Calculated properties

KYCrCl6 (C2/c) was studied in r2SCAN+U+rVV10, where its energy of formation equals -2.11 eV per atom.
VNiPd (Pmmm) was studied in r2SCAN, where its energy of formation equals -0.22 eV per atom.
ScHf2InC (P4/mmm) was studied in r2SCAN, where its energy of formation equals -0.65 eV per atom.
Fr2LiAcCl6 (Fm-3m) was studied in r2SCAN+rVV10, where its energy of formation equals -2.51 eV per atom.
Within r2SCAN+rVV10, C8H8O2 (P-1) is found to have an energy of formation of -0.29 eV per atom.
Within r2SCAN, K3LiMo2O8 (P-3m1) is found to have an energy of formation of -2.27 eV per atom.
Ba3SrU2O9 (C2) was studied in r2SCAN+U, where its energy of formation equals -3.43 eV per atom.
Ce2Th3PaP6 (C2/m) was studied in r2SCAN, where its energy of formation equals -1.70 eV per atom.
YNi2Cu (R-3m) was studied in r2SCAN, where its energy of formation equals -0.32 eV per atom.
Au12In5Si2 (C2/m) was studied in r2SCAN, where its energy of formation equals -0.10 eV per atom.
Within r2SCAN+rVV10, In4Br3F (Pmn21) is found to have an energy of formation of -0.97 eV per atom.
RbSc(SeO3)(SeO4) (R-3m) was studied in r2SCAN, where its energy of formation equals -1.76 eV per atom.
Within r2SCAN, LiTi(CO3)(PO4) (P21) is found to have an energy of formation of -2.39 eV per atom.
Within r2SCAN+rVV10, LaCeH2Cl4 (P-6m2) is found to have an energy of formation of -2.12 eV per atom.
Sc2Ir3Si (P63/mmc) was studied in r2SCAN, where its energy of formation equals -1.06 eV per atom.
Bi3InS6 (R3m) was studied in r2SCAN+rVV10, where its energy of formation equals -0.50 eV per atom.
Within r2SCAN, SrMgZn2Ga (Imm2) is found to have an energy of formation of -0.29 eV per atom.
Within r2SCAN, Ba2Sr2Mg (I4/mmm) is found to have an energy of formation of -0.02 eV per atom.
Within r2SCAN, Sc4SbPTe2 (P2/m) is found to have an energy of formation of -1.39 eV per atom.
Within r2SCAN+rVV10, CsYbI3 (Pnma) is found to have an energy of formation of -1.77 eV per atom.
Within r2SCAN, BaZn2GaAl (I-4m2) is found to have an energy of formation of -0.31 eV per atom.
Nb3PtC (Cmcm) was studied in r2SCAN, where its energy of formation equals -0.59 eV per atom.
Cu2CoTeO6 (C2/c) was studied in r2SCAN+U, where its energy of formation equals -0.99 eV per atom.
Ba2AuP3 (Fmmm) was studied in r2SCAN+rVV10, where its energy of formation equals -0.91 eV per atom.
Within r2SCAN, LaTiGe (P4/nmm) is found to have an energy of formation of -0.73 eV per atom.
Within r2SCAN, Pd2Cu13 (P-1) is found to have an energy of formation of -0.04 eV per atom.
Within r2SCAN, La3MgAl8 (R3m) is found to have an energy of formation of -0.39 eV per atom.
Within r2SCAN, FeNb2Se4 (C2/m) is found to have an energy of formation of -0.83 eV per atom.
BaPd2Sn (P63/mmc) was studied in r2SCAN, where its energy of formation equals -0.73 eV per atom.
Within r2SCAN, ordered BaSn0.5Ge0.5 (Amm2) is found to have an energy of formation of -0.77 eV per atom.
Within r2SCAN, Sc3NiPd2Ga3 (P-62m) is found to have an energy of formation of -0.82 eV per atom.
BaSrAu2As2 (P-3m1) was studied in r2SCAN+rVV10, where its energy of formation equals -1.07 eV per atom.